DFT results

HSE06 hybrid DFT run on La2BaO4 [Cmcm] finished: computed band gap = 4.07 eV
HSEsol run on ZnBeSi2As4 [I-4] finished: computed band gap = 1.71 eV
PBEsol+DMFT run on Sc2MnNi3 [Cmmm], +1.6% uniaxial strain along [001] finished: computed band gap = 0.00 eV
DFT (PBEsol) run on CuNi [P3m1], under 4 GPa pressure finished: computed band gap = 0.00 eV